We ran r2SCAN on LaRbSiO4 (space group P2_12_12_1) and found that its magnetization M is 0.00 μB/atom. We ran vdW-DF3-opt2 on Li2Na4GeSbS2 (space group Pm) and found that its magnetization M is 0.00 μB/atom. When Ac4AsS3 (space group I4/mmm) is calculated with r2SCAN, the magnetization M is 0.00 μB/atom. We ran r2SCAN on tungsten boride (W2B) (space group I4/mcm) and found that its magnetization M is 0.00 μB/atom. We ran HSE06 on B2SeS (space group P213) and found that its magnetization M is 0.00 μB/atom. When Rb4Hg3Zn3Ge2Se12 (space group C2/c) is calculated with r2SCAN, the magnetization M is 0.00 μB/atom. When In2SeS2 (space group R-3m) is calculated with r2SCAN+rVV10, the magnetization M is 0.00 μB/atom. When magnesium gallium nitride (MgGa5N6) (space group P31m) is calculated with r2SCAN, the magnetization M is 0.00 μB/atom. When MnFe8Rh3 intermetallic (space group Pmmm) is calculated with r2SCAN, the magnetization M is 2.45 μB/atom. We ran r2SCAN+rVV10 on CsAu3 intermetallic (space group R-3m) and found that its magnetization M is 0.00 μB/atom. We ran r2SCAN on ZrNF (space group Pmmn) and found that its magnetization M is 0.00 μB/atom. We ran r2SCAN+rVV10 on MoTe2 (space group R-3m) and found that its magnetization M is 0.00 μB/atom. We ran r2SCAN on bismuth copper selenide (BiCuSe2) (space group Pnma) and found that its magnetization M is 0.00 μB/atom. When SiS2F12 (space group Pnnm) is calculated with r2SCAN+rVV10, the magnetization M is 0.00 μB/atom. When alpha-Ta3Ge is calculated with r2SCAN, the magnetization M is 0.00 μB/atom. We ran r2SCAN on Mn2Pb7Si6O21 (space group R32) and found that its magnetization M is 0.00 μB/atom.